First-principles data

threefold-coordinated Ga atom with one dangling bond and three As neighbours, near the interface between HfO2 and GaAs(110), 0.9 Å deep in GaAs, from interface 1 at its top (110) face bordering HfO2; HSE06 (remark: one site in one model; shallow levels aren't counted); stable charge state at the VBM of GaAs: 1 e; stable charge q at the GaAs conduction-band edge Fermi level position: -1 e